With r2SCAN, we obtain for amorphous indium gallium oxide (In:Ga = 1:5 in atomic ratio) with interstitial hydrogen (charge +1, hydroxyl O bonded to Ga at 1.84 and 1.89 Å, next O at 1.52 Å from H) (remark: a learned potential made the glass; this method's wavenumbers just missed their lab check) a harmonic O–H stretch wavenumber of 2541 cm-1 and an O-H bond length of 1.027 Å. Calculations on amorphous indium germanium oxide (In:Ge = 5:1 in atomic ratio) with interstitial hydrogen (charge +1, hydroxyl O bonded to In at 2.16, 2.22 and 2.24 Å, next O at 1.76 Å from H) with r2SCAN (remark: a learned potential made the glass; this method's wavenumbers just missed their lab check) yield a harmonic O–H stretch wavenumber of 3362 cm-1, an O-H bond length of 0.983 Å and a Q_B(H) of 0.62 e.